[rev-vdW-DF2] OH-terminated amorphous SiO2 (4.1 OH nm⁻²), band of the Si-O stretch of OH bonded to Si (mixed with the Si-O stretch of O bonded to Hf and Si; the higher in wavenumber of 2 such; one mode per cell) at the reacting site after the step O-H* + O-HfI3* → (O)2HfI2* + HI (earlier: HfI4 binds at O-H and loses I as HI), 1.5 nm² supercell (remark: one small patch, and a learned potential made the glass; the product may have lower forms): mean length of the stretching bonds = 1.616 Å
[GGA-PBEsol] β-Si3N4(0001) with 6.0 NH2/nm² and 6.0 NH/nm², band of the Si-N stretch of NH2 bonded to Si (one mode per cell) at the reacting site after the step N-H* + SiMe2(NMe2)2 → N-SiMe(NMe2)2* + CH4, 1.5 nm² supercell (remark: the product may have lower forms): mean length of the stretching bonds = 1.729 Å
[rev-vdW-DF2] Si(111) covered with hydrogen except at the reacting site, band of the antisymmetric Si-H stretch of SiH3 bonded to Si (one mode per cell) at the reacting site after the step Si2H6(g) → Si2H5* + H* (at two neighbouring top atoms (bare Si and bare Si)), 1.2 nm² supercell (remark: the product may have lower forms): mean length of the stretching bonds = 1.495 Å
[rev-vdW-DF2] OH-terminated amorphous HfO2 (6.7 OH nm⁻²), band of the O-H stretch of weakly hydrogen-bonded OH bonded to two Hf (one mode per cell) at the reacting site after the step O-H* + O-HfCl3* → (O)2HfCl2* + HCl (earlier: HfCl4 binds at O-H and loses Cl as HCl), 1.2 nm² supercell (remark: one small patch, and a learned potential made the glass; the product may have lower forms): mean length of the stretching bonds = 0.982 Å